Calculated properties

interstitial H in amorphous InGaZnO4 (cooled at 3 K/ps), mean over O sites bonded to 3 In
functional: r²SCAN
remark: a learned potential made the glass; not checked against measurements
energy relative to the average O site, charge +1: -0.41 eV